formula	space group	case	method	volume [Å³ per atom]
MoCoB2	Pnma	no spin	r²SCAN	9